Formula; Space group; System; Functional; Result
K2PbP4O12; I-4; -; r2SCAN; constant-volume specific heat (Cv, 298 K) 0.529 J g⁻¹ K⁻¹
Mg2Te3; C2/c; -; r2SCAN+rVV10; "Mg-projected mean phonon frequency 193 cm⁻¹; Te-projected mean phonon frequency 94 cm⁻¹"
strontium tellurite (SrTeO3); P21/c; electron transport; HSE06 + spin-orbit coupling; "300 K Seebeck coefficient when doped to 1e+18 carriers per cubic centimeter -566 μV K⁻¹; 300 K Seebeck coefficient when doped to 1e+19 carriers per cubic centimeter -368 μV K⁻¹; 300 K Seebeck coefficient when doped to 1e+20 carriers per cubic centimeter -177 μV K⁻¹; 300 K Seebeck coefficient when doped to 1e+21 carriers per cubic centimeter -39 μV K⁻¹"
Ag2TiF6; P-31m; -; r2SCAN; "wavenumber of the most intense infrared band 503 cm⁻¹; IR intensity of the most intense mode 2128 km/mol; sum of infrared (IR) band intensities 3983 km/mol; max. polar LO freq. 668 cm⁻¹"